## gallium-doped germanium (Fd-3m) with a substitutional dopant concentration of 3.4×10²⁰ cm⁻³ (0.781 at.%), periodic arrangement of neutral dopant atoms, undoped bulk r2SCAN cell dimensions, without spin-orbit coupling, E_CBM evaluated at L
LAK on r²SCAN geometries results
remark: the same calculation in HSE06 missed its lab check
computed Δ(EC − EV) of the pristine host with the same density p of jellium-compensated holes: 0.002 eV
increase in the optical gap ΔEg,opt (undoped host, equal hole density in jellium): 0.408 eV
m*h,opt of the undoped host at matched carrier density with jellium compensation: 0.279 m_e
unscreened plasma energy of the undoped host at the same hole concentration with a jellium background: 1.30 eV

## CoSi2 (space group Fm-3m), Li migration by the vacancy mechanism, on Si's site, paired with a vacancy of Si
PBEsol on r²SCAN geometries results
remark: the same calculation in r2SCAN missed its lab check; an upper bound; a lower path may be missing
activation energy of diffusion at a fixed vacancy concentration: 1.45 eV

## zinc-blende gallium phosphide (space group F4̄3m), substitutional fluorine on the phosphorus site, charge state 0, off-center F resembling a vacancy-interstitial pair, defect density 1e20 cm⁻³
r²SCAN + T-matrix and Boltzmann transport results
remark: this method missed its lab check
average phonon-defect scattering rate at 0.5 THz due to the mass difference only: 0.00027 ns⁻¹
average phonon-defect scattering rate at 1 THz due to the mass difference only: 0.0045 ns⁻¹
average phonon-defect scattering rate at 1.5 THz due to the mass difference only: 0.025 ns⁻¹
average phonon-defect scattering rate at 2 THz due to the mass difference only: 0.099 ns⁻¹
average phonon-defect scattering rate at 3 THz due to the mass difference only: 0.95 ns⁻¹

## amorphous SiO₂ (densified), one NH3 molecule, static structure, most stable location in one simulation box, center-to-nearest-atom distance in undisturbed glass: 2.89 Å, shortest contact: H···O 2.24 Å
r²SCAN+rVV10 results
remark: the glass is a bond-switching model
7th highest harmonic frequency of the guest (host atoms fixed): 340 cm^-1
8th highest harmonic frequency of the guest (host atoms fixed): 320 cm^-1
9th highest harmonic frequency of the guest (host atoms fixed): 200 cm^-1
10th highest harmonic frequency of the guest (host atoms fixed): 140 cm^-1
11th highest harmonic frequency of the guest (host atoms fixed): 120 cm^-1

## bare Cu(111), reaction HfCl4 → HfCl3* + Cl* at a full inhibitor layer of iodoethane (bound by EtI → C2H5* + I*; 2.7 per nm²), less one molecule per cell,, 1.48 nm² cell, gas at 10 Pa
transition-state theory on rev-vdW-DF2//r²SCAN+rVV10 results
remark: not checked against measurements; the product can fall back, so it assumes a further step that takes 1 s; with estimated vibrations
log10 of the net rate per site in s⁻¹ at 150 °C, for this reaction in the absence of competing ones: -3.8
log10 of the net rate per site in s⁻¹ at 250 °C, for this reaction in the absence of competing ones: -5.4
log10 of the net rate per site in s⁻¹ at 350 °C, for this reaction in the absence of competing ones: -6.5

## a-InGaZnO (In:Ga:Zn = 2:3:1), Zn atom (bonded to 4 O; 2.03 Å from the defect) at an O vacancy (charge 0; the missing O was bonded to 1 In, 1 Ga and 1 Zn; nearest metals Ga at 1.4 Å, Zn at 2.0 Å, In at 2.0 Å, In at 3.3 Å and Zn at 3.4 Å)
r²SCAN results
remark: not checked against measurements; a learned potential made the glass; with the core hole its sign may differ
Zn 1s binding energy shift in the initial-state approximation, relative to the Zn mean in the pristine film: -0.18 eV
initial-state contribution to the Zn 1s binding energy shift, referenced to the same atom with no defect present: -0.02 eV

## gaseous TiCpBr, name: bromo(cyclopentadienyl)titanium
r²SCAN-D4//ωB97X-D3(BJ) results
remark: not checked against measurements; a ground state's spin is unsure
electron affinity E(optimized neutral) − E(optimized anion): 0.79 eV
VDE (anion): 0.84 eV

## AgCl in its bulk form (space group Fm-3m), etch reaction AgCl(s) + NH3(g) → AgCl(NH3)(g)
RPBE//r²SCAN+rVV10 results
remark: only r2SCAN+rVV10 has a lab check's verdict
ΔE_rxn per atom removed (overall reaction): -0.08 eV

## C (space group Fd-3m), interstitial P
DD-RSH-CAM results
remark: a lower state may be missing; this method missed its lab check on levels
ZPL position for electron capture by a center of charge +1: 3.79 eV
Franck-Condon shift dFC for capture of an electron by a center of charge +1: 0.17 eV
mean phonon energy Eph for capture of an electron by the +1 charge state: 133 meV
lower bound to the Huang-Rhys S factor for electron capture at a centre in charge state +1: 1.3
classical barrier height Eb for radiationless electron capture at defect charge +1: 19.53 eV
emission peak energy for radiative electron capture in charge state +1: 3.63 eV

## a-InGaZnO (In:Ga:Zn = 1:2:1), Ga atom (with a share of the trapped electrons; neighbours O at 1.84, 1.92 and 1.94 Å; nearest metal Ga at 2.47 Å; 1.61 Å from the defect) at an O vacancy (charge 0; the missing O was bonded to 3 Ga; nearest metals Ga at 1.6 Å, Ga at 1.6 Å, Ga at 2.4 Å, Ga at 3.2 Å and Zn at 3.4 Å)
r²SCAN results
remark: not checked against measurements; a learned potential made the glass; with the core hole its sign may differ
Ga 1s binding energy shift in the initial-state approximation, relative to the Ga mean in the pristine film: 0.08 eV
initial-state contribution to the Ga 1s binding energy shift, referenced to the same atom with no defect present: -0.18 eV

## amorphous fluorinated silicon oxide (SiOF) with 7 at.% fluorine (simulation cell Si₃₆F₈O₆₈), reaction Si-F + HBr → Si-Br + HF of one molecule with one Si-F bond, single site chosen for low product energy, bond length: 1.58 Å, attacked Si coordination: 1 F + 3 O, leaving F coordination: 1 Si
r²SCAN+rVV10 results
remark: this method missed its lab check on reaction energies; the glass is a bond-switching model
reaction energy (relative to the gas-phase molecule and pristine glass, by-product in the gas phase, negative if exothermic): 0.49 eV

## bare Ru(0001) surface, reaction [C6H17N2Si]* + HfI4 → I* + [C6H17N2Si]HfI3* at a full inhibitor layer of bis(dimethylamino)dimethylsilane (bound by SiMe2(NMe2)2 → SiC6H17N2* + ½ H2; 1.9 per nm²), supercell area of 1.57 nm²
r²SCAN+rVV10 results
remark: an unconfirmed saddle
Hf–N distance between the reacting atoms in the transition state: 3.41 Å
Hf–I distance between the reacting atoms in the transition state: 2.66 Å
I–Ru distance between the reacting atoms in the transition state: 4.26 Å

## perovskite compound LaScO₃, pseudomorphic (111) layer, equibiaxial strain -2%, crystal symmetry P21/c, pseudocubic axis convention a ≤ b ≤ c
LDA results
remark: the same calculation in r2SCAN+rVV10 missed its lab check; r2SCAN+rVV10 missed a lab check of how strain shifts anatase's soft mode
soft-mode frequency along the a axis: 153 cm^-1
polar soft-mode frequency ωSM along b: 174 cm^-1
soft-mode wavenumber along c: 174 cm^-1
fraction of the a-axis ionic permittivity due to the soft mode: 0.54
b-axis soft-mode contribution normalized to the b-axis ionic dielectric constant: 0.27
fractional soft-mode contribution to ε_ion along c: 0.27

## gas-phase GaF₂Cl fragmenting into GaF₂ and atomic chlorine
r²SCAN-D4//ωB97X-D3(BJ) results
remark: not checked against measurements
energy required to break the bond at T = 0 K: 4.06 eV

## CH₃CCH surface species on an MoSi₂(112) slab (tetragonal, Si-terminated)
detailed balance with unit sticking on r²SCAN+rVV10//rev-vdW-DF2 results
remark: the same calculation in rev-vdW-DF2 missed its lab check on binding energies
log10 of the rate constant for desorption in s⁻¹ at 200 °C: -6.0
log10 of the rate constant for desorption in s⁻¹ at 300 °C: -1.8
log10 of the rate constant for desorption in s⁻¹ at 400 °C: 1.1

## clean RuAl(110) surface, surface Al atom (bonded to 6 Ru and 2 Al, and to O of the adsorbate; level with the adsorbate-free surface's top heavy atom) beside reacted SOCl2 (split into OS (on Al and Ru) and 2 × Cl (on Al and Ru)), at a coverage of 1.00/nm²
PBEsol ΔSCF on r²SCAN+rVV10 geometries results
remark: its lab check passed, but had no case like this; its calibration, in a metal, may not carry over; other products may be lower
EB(Al 2p3/2) (EF = 0, calibrated to one experimental line): 72.29 eV

## amorphous ternary oxide containing indium and gallium in a mole ratio of 1 to 2, O atom (bonded to 1 In and 2 Ga; 2.90 Å from the defect) at an O vacancy holding two H (charge 0; as two H on metals; the missing O was bonded to 1 In and 2 Ga; nearest metals Ga at 1.9 Å, In at 2.4 Å, In at 3.1 Å, Ga at 3.3 Å and Ga at 3.4 Å)
LAK on r²SCAN geometries results
remark: such values missed their lab check; a learned potential made the glass; includes a lasting rearrangement of the glass
oxygen-17 quadrupolar coupling C_Q: 5.43 MHz

## reactant complex of the gas-phase ligand exchange Al(CH3)2Cl + Al(CH3)2Cl → Al(CH3)Cl2 + Al(CH3)3, 2S+1 = 1
r²SCAN-D4//ωB97X-D3(BJ) results
remark: not checked against measurements
enthalpy at 298 K with respect to the infinitely separated reactants: -130.4 kJ/mol

## orthorhombic HfO₂ (space group Pbca, antipolar), lattice-matched to the polar phase's (011) plane under +2% biaxial strain, in its own preferred orientation by energy
GGA-PBEsol results
remark: not checked against measurements
energy relative to the polar orthorhombic Pca2_1 film: -5.4 meV per formula unit

## Cl on O's site in amorphous Ga-Zn oxide (Ga:Zn = 1:5), at an O site originally bonded to Ga at 1.82 Å, Zn at 1.94 Å, Zn at 2.07 Å, Zn at 2.11 Å, Fermi level at the conduction band minimum, against ½Cl2 and ½O2
HISS results
remark: a learned potential made the glass; not checked against measurements; one site in one model
ΔEf (charge +1): 2.75 eV

## SiF₂* on Ir(211)
rev-vdW-DF2 results
remark: this method missed its lab check on binding energies
ΔG of adsorption at 200 °C and a pressure of 10 Pa, harmonic adsorbate model: -2.06 eV
ΔG of adsorption at 300 °C and a pressure of 10 Pa, harmonic adsorbate model: -1.81 eV
ΔG of adsorption at 400 °C and a pressure of 10 Pa, harmonic adsorbate model: -1.56 eV

## TiN(001)/a-HfO₂/TiN(001) MIM structure with 5.2 added oxygen atoms per nm², N atom (bonded to 6 Ti at 2.08 to 2.33 Å; 3.0 Å from the defect's centre; 2.1 Å into the electrode from the electrode's outer plane) at O on N's site (4.3 Å into the electrode from the electrode's outer plane) in a stack
r²SCAN results
remark: one small model of the interface; the stack has a lower, rebuilt form
N Bader charge (ground state): -1.80 e

## Al₅W (space group P6₃22), off-center Cl_W
r²SCAN + defect scattering theory results
remark: not checked against measurements; only the initial slope, as a whole at.% may add far less
Δρ0,avg/c in the dilute limit: 95.9 μΩ cm per at.%
specific residual resistivity along the a axis (dilute limit): 85.9 μΩ cm per at.%
residual resistivity increase per at.% of defects along [001], dilute limit: 116 μΩ cm per at.%

## aqueous [MoOCl(OH)₃(H₂O)]⁻ ion, spin-1/2, in a distorted octahedral environment
ωB97M-V/SMD//B3LYP-D4 with no outer waters results
Mo spin population: 0.98

## an isolated pair of neutral Te and Hf atoms, lowest electronic state found
scalar-relativistic r²SCAN results
gap from the lowest to the next electron configuration found with the atoms 2.4 Å apart: 0.26 eV

## Ge(100)-(2×1), with one OH and one H on each dimer, and every OH on the same side of the row, band of the symmetric N-C stretch of CH3 bonded to N (mixed with the rock of CH3 bonded to N; 3 modes per cell) at the reacting site after the step O-H* + Hf(NMe2)4 → O-Hf(NMe2)3* + HNMe2, 1.3 nm² cell
r²SCAN+rVV10 results
remark: the product may have lower forms
mean bond distance of the stretching bonds: 1.451 Å
bond-projected interatomic force constant in Cartesian coordinates: 20.2 eV/Å²
contrib. of named motion to band: 52 %

## the gas-phase dissociation InCl2(dmp)⁻ → InCl(dmp)⁻ + Cl, dmp: 3-dimethylaminopropyl
ωB97M-V//ωB97X-D3(BJ) results
remark: not checked against measurements
D(0 K): 3.25 eV

## amorphous In-Ga-Zn oxide (In:Ga:Zn = 1:1:2), H atom (neighbours Zn at 1.53 Å (which has 3 O), In at 1.97 Å (5 O); nearest O at 2.52 and 2.65 Å) at interstitial H (charge -1; as H on metal; nearest metals Zn at 1.5 Å, In at 2.0 Å, In at 3.3 Å, Zn at 3.6 Å and In at 3.7 Å)
LAK on r²SCAN geometries results
remark: such values missed their lab check, which had only other elements; a learned potential made the glass; usually not the lowest form at this charge; includes a lasting rearrangement of the glass
quadrupolar coupling C_Q(²H): 0.112 MHz
asymmetry parameter of the nuclear quadrupole interaction: 0.06

## a-InGaZnO (In:Ga:Zn = 4:1:1), In atom (bonded to 6 O; 2.43 Å from the defect) at interstitial H (charge -1; as a hydroxyl; nearest metals In at 2.4 Å, Zn at 2.6 Å, In at 2.8 Å, In at 2.8 Å and In at 3.1 Å)
HSE06 on r²SCAN geometries results
remark: such values missed their lab check, which had only other elements; a learned potential made the glass; metals trap two of the electrons, and in HSE06 such forms are almost never as stable as charge +1; includes a lasting rearrangement of the glass
¹¹⁵In nuclear quadrupole coupling constant (C_Q): -189 MHz

## thermal ALD of NbSi2 on Si-terminated NbSi2(10-12) from NbH3Cp2, then SiH3Cl, doses: 10 Pa for 2 s then 100 Pa for 10 s, with 5 s purges
a mean-field microkinetic model on optB88-vdW//rev-vdW-DF2 (worse than guessing on published processes) results
remark: this model missed its lab check; the model has no sink for the precursor's carbon, so any that stays limits growth; saturation is unsure, as dense layers rebuild the surface; no growth of NbSi2, with solid SiC favoured; that may be false, as this functional puts deposition too far uphill
net Nb deposition per ALD cycle at 400 °C: 0.00 atoms/nm²
net Si deposition per ALD cycle at 400 °C: 0.00 atoms/nm²

## cyclo[CH(SiCl₃)CHCHCHCH](a) → Cp(a) + SiCl₃(a) step on a CoSi(100) slab with mixed Co–Si termination
rev-vdW-DF2 results
Si-C bond length in the transition state (breaking bond): 2.62 Å
magnitude of the TS imaginary frequency with the slab atoms held fixed: 152 cm^-1
net charge on the adsorbate at the saddle point (Bader partitioning): -1.14 e
change in forward activation energy on including zero-point energy: -0.05 eV

## gas-phase reaction LaCp2(SMe) → LaCp2 + SMe
a collision-limit estimate on ωB97M-V//PBE0-D3(BJ) results
remark: not checked against measurements
log10(k∞,max/s⁻¹) at 200 °C: -23.6
log10(k∞,max/s⁻¹) at 300 °C: -16.4
log10(k∞,max/s⁻¹) at 400 °C: -11.3